Crystal; Case; Functional; Isotropic ¹⁴N hyperfine coupling a [MHz]; Axial ¹⁴N hyperfine coupling b (A∥ = a + 2b) [MHz]; Quadrupole coupling eQVzz/h of ¹⁴N [MHz]; Field-gradient asymmetry η; Net spin on the atom (in its Voronoi cell) [electrons]; Net s spin on the atom (in its PAW sphere) [electrons]
tetragonal GeO2; point defect N_O, charge 0, spin 1/2, about C2v symmetry, nucleus: N with 3 Ge at 1.91 to 1.93 Å, part of the defect and with the most spin; HSE06; 34.3; 42.4; 3.89; 0.07; 0.900; 0.024